| formula | space group | case | theory | remark | surface energy per unit area [J/m^2] |
|---|---|---|---|---|---|
| AgAl | Pmmn | (001) surface, 18.9 Å thick | r²SCAN | - | 1.47 |
| SrAgO2 | C2/m | (110) surface, 8.6 Å film | r2SCAN+rVV10 | - | 1.51 |
| Zn2OSe | I-42d | (110) surface, 5.4 Å film | SG4 | doubtful: it includes the strain energy of another functional's geometry | 0.52 |
| BaMn3As3 | P63/m | (0001) surface, 8.2 Å film | MACE-MPA-0 (machine-learned potential) | - | 0.89 |
| Mg6In2Ga | P-62m | (10-10) surface, 20.8 Å thick | r²SCAN | - | 0.68 |
| Sc5Si3 | I4/mcm | (101) surface, 11.9 Å thick | r2SCAN+rVV10 | - | 1.53 |
| MnFe6Al5 | Cmmm | (010) surface, 18.0 Å thick | BLYP | doubtful: it includes the strain energy of another functional's geometry | 1.37 |
| Ti2Pd2Sn | R-3m | (10-11) surface, 11.1 Å thick | MS0 | doubtful: it includes the strain energy of another functional's geometry | 1.80 |
| CsRb2MgBr5 | Immm | (100) surface, 10.5 Å thick | r2SCAN+SOC | - | 0.18 |
| HgGa4As4S | R3m | (11-20) surface, 4.0 Å film | GGA-PBEsol | doubtful: the cells may differ in a second way, such as a distortion that only some of them made, so their differences needn't come from the stated change | 0.45 |
| LaO2 | Immm | (010) surface, 13.2 Å thick | GGA-PBEsol | - | 0.57 |
| Cr5Co | Cmmm | (100) surface, 7.9 Å thick | r²SCAN | doubtful: it includes the strain energy of another functional's geometry | 2.92 |